{"formula": "cubic Li2AgPd", "sg": "Fm-3m", "xc": "DFT (LDA)", "crystal density [g/cm³]": 7.308, "mean nearest-neighbour distance [angstrom]": 2.563, "a [angstrom]": 5.919, "mean Pd-site bond distance (CN = 8) [angstrom]": 2.563}
{"formula": "trigonal ordered InP0.5As0.5", "sg": "P3m1", "xc": "DFT-PBEsol", "crystal density [g/cm³]": 5.203, "mean nearest-neighbour distance [angstrom]": 2.572, "a [angstrom]": 4.222, "c [angstrom]": 6.938, "mean In-site bond distance (CN = 4) [angstrom]": 2.591}
{"formula": "trigonal HfSi7C8", "sg": "P3m1", "xc": "DFT-PBEsol", "crystal density [g/cm³]": 4.437, "mean nearest-neighbour distance [angstrom]": 1.910, "a [angstrom]": 3.129, "c [angstrom]": 20.79, "mean Hf-site bond distance (CN = 4) [angstrom]": 2.103}
{"formula": "Nb4Ta2C3", "sg": "C2/m", "xc": "DFT-r2SCAN", "crystal density [g/cm³]": 10.13, "mean nearest-neighbour distance [angstrom]": 2.191, "a [angstrom]": 16.25, "cell length b [angstrom]": 3.127, "c [angstrom]": 4.966, "angle β between the conventional lattice vectors a and c [°]": 90.02}
{"formula": "MnTi2O4", "sg": "Fd-3m", "case": "+2% uniaxial strain along [001]", "xc": "DFT-PBEsol", "crystal density [g/cm³]": 4.686, "mean nearest-neighbour distance [angstrom]": 1.996, "shortest bond length from Mn to its first coordination sphere [angstrom]": 1.979, "longest Mn–neighbour distance in the first coordination sphere [angstrom]": 1.979, "strain averaged over the two transverse directions [%]": -0.824, "expt.": "unstrained MnTi2O4 (spinel, Fd-3m): density 4.37 g/cm³ (pycnometry)"}
{"formula": "spinel CuCr2Se4", "case": "uniaxially strained by +0.8% along [001]", "xc": "DFT-PBEsol", "crystal density [g/cm³]": 5.995, "mean nearest-neighbour distance [angstrom]": 2.385, "shortest bond length from Cu to its first coordination sphere [angstrom]": 2.346, "longest Cu–neighbour distance in the first coordination sphere [angstrom]": 2.346, "strain averaged over the two transverse directions [%]": -0.276, "expt.": "unstrained CuCr2Se4 (spinel, Fd-3m): density 5.818 g/cm³ (ceramic, X-ray density)"}
{"formula": "cubic Ba2ZrSnO6", "sg": "Fm-3m", "xc": "DFT (LDA)", "crystal density [g/cm³]": 6.855, "mean nearest-neighbour distance [angstrom]": 2.231, "a [angstrom]": 8.255, "mean Zr-site bond distance (CN = 6) [angstrom]": 2.071}
{"formula": "cubic ordered Mg0.5Cd0.5Ga2O4", "sg": "F-43m", "case": "biaxially strained by -1% in the (001) plane", "xc": "DFT-PBE", "crystal density [g/cm³]": 5.686, "mean nearest-neighbour distance [angstrom]": 2.024, "shortest bond length from Mg to its first coordination sphere [angstrom]": 2.032, "longest Mg–neighbour distance in the first coordination sphere [angstrom]": 2.032, "ε⊥ (normal to the (001) plane) [%]": 1.320}
{"formula": "Ba2AlNbO6", "sg": "P4/mmm", "xc": "DFT-PBE", "crystal density [g/cm³]": 6.149, "mean nearest-neighbour distance [angstrom]": 2.152, "a [angstrom]": 4.043, "c [angstrom]": 8.103, "mean Nb-site bond distance (CN = 6) [angstrom]": 2.008}
{"formula": "rhombohedral Sn2Pb3Ge5", "sg": "R3m", "xc": "DFT-PBEsol", "crystal density [g/cm³]": 6.674, "mean nearest-neighbour distance [angstrom]": 2.685, "a [angstrom]": 4.412, "c [angstrom]": 54.12, "mean Pb-site bond distance (CN = 4) [angstrom]": 2.722}
{"formula": "monoclinic NbTiV2O8", "sg": "Pm", "xc": "DFT-PBE", "crystal density [g/cm³]": 4.734, "mean nearest-neighbour distance [angstrom]": 1.932, "a [angstrom]": 4.665, "cell length b [angstrom]": 2.975, "c [angstrom]": 9.370, "angle β between the conventional lattice vectors a and c [°]": 90.97}
{"formula": "Co2FeAl", "sg": "Fm-3m", "xc": "DFT-PBEsol", "crystal density [g/cm³]": 7.496, "mean nearest-neighbour distance [angstrom]": 2.435, "a [angstrom]": 5.623, "smallest separation between any cobalt atom and another atom [angstrom]": 2.435, "expt.": "a = 5.73 Å (bulk)"}
{"formula": "MnFeCo6", "sg": "P4/mmm", "xc": "DFT-PBE", "crystal density [g/cm³]": 8.701, "mean nearest-neighbour distance [angstrom]": 2.494, "a [angstrom]": 3.543, "mean Co-site bond distance (CN = 12) [angstrom]": 2.502}
{"formula": "hexagonal BiTaTe4", "sg": "P-6m2", "xc": "PBE+D3(BJ)", "crystal density [g/cm³]": 8.814, "mean nearest-neighbour distance [angstrom]": 2.970, "a [angstrom]": 3.682, "c [angstrom]": 14.44, "mean Ta-site bond distance (CN = 6) [angstrom]": 2.800}
{"formula": "monoclinic Li2C3", "sg": "C2/m", "xc": "DFT-PBE", "crystal density [g/cm³]": 1.727, "mean nearest-neighbour distance [angstrom]": 1.717, "a [angstrom]": 5.470, "cell length b [angstrom]": 12.80, "c [angstrom]": 3.428, "angle β between the conventional lattice vectors a and c [°]": 126.9}
{"formula": "hexagonal TaReS2Se2", "sg": "P-6m2", "xc": "PBE+D3(BJ)", "crystal density [g/cm³]": 8.471, "mean nearest-neighbour distance [angstrom]": 2.489, "a [angstrom]": 3.329, "c [angstrom]": 12.04, "mean Re-site bond distance (CN = 6) [angstrom]": 2.403}
{"formula": "trigonal MoSeTe", "sg": "P3m1", "xc": "rev-vdW-DF2", "crystal density [g/cm³]": 7.334, "mean nearest-neighbour distance [angstrom]": 2.611, "a [angstrom]": 3.419, "c [angstrom]": 27.07}
{"formula": "W4AlC3", "sg": "P63/mmc", "xc": "DFT-PBE", "crystal density [g/cm³]": 13.73, "mean nearest-neighbour distance [angstrom]": 2.225, "a [angstrom]": 3.063, "c [angstrom]": 23.77, "mean first-shell distance ⟨R⟩ for the W site [angstrom]": 2.165}
{"formula": "trigonal ordered Ga0.5Al0.5As", "sg": "P3m1", "xc": "DFT-PBE", "crystal density [g/cm³]": 4.327, "mean nearest-neighbour distance [angstrom]": 2.483, "a [angstrom]": 4.049, "c [angstrom]": 13.32, "mean As-site bond distance (CN = 4) [angstrom]": 2.486}
{"formula": "Pt2Pd2SiGe3", "sg": "Pm", "xc": "DFT-PBE", "crystal density [g/cm³]": 10.76, "mean nearest-neighbour distance [angstrom]": 2.484, "a [angstrom]": 5.790, "cell length b [angstrom]": 3.649, "c [angstrom]": 6.204, "angle β between the conventional lattice vectors a and c [°]": 90.31}
{"formula": "cubic Ca2CrReO6", "sg": "Fm-3m", "xc": "DFT-PBE", "remark": "doubtful", "crystal density [g/cm³]": 5.918, "mean nearest-neighbour distance [angstrom]": 2.093, "a [angstrom]": 7.747, "mean Ca-site bond distance (CN = 12) [angstrom]": 2.739}
{"formula": "hexagonal tin(IV) oxide (SnO2)", "sg": "P6_3/mmc", "xc": "DFT-r2SCAN", "crystal density [g/cm³]": 2.898, "mean nearest-neighbour distance [angstrom]": 1.914, "a [angstrom]": 6.253, "c [angstrom]": 10.20, "mean Sn-site bond distance (CN = 4) [angstrom]": 1.914, "expt.": "SnO2 (cassiterite, P42/mnm): density 6.95 g/cm³ (single crystal)"}
{"formula": "monoclinic ordered Si1.5Ge1.5P4", "sg": "Pm", "xc": "DFT-PBE", "crystal density [g/cm³]": 2.960, "mean nearest-neighbour distance [angstrom]": 2.280, "a [angstrom]": 9.787, "cell length b [angstrom]": 3.660, "c [angstrom]": 9.826, "angle β between the conventional lattice vectors a and c [°]": 118.8}
{"formula": "orthorhombic YScInN3", "sg": "Cmmm", "xc": "DFT-PBE", "crystal density [g/cm³]": 6.083, "mean nearest-neighbour distance [angstrom]": 2.273, "a [angstrom]": 4.747, "cell length b [angstrom]": 14.01, "c [angstrom]": 4.771}